## Sr<sub>3</sub>InN<sub>3</sub> (space group P6<sub>3</sub>/m)
DFT-r2SCAN results
formation energy per atom: -0.60 eV atom⁻¹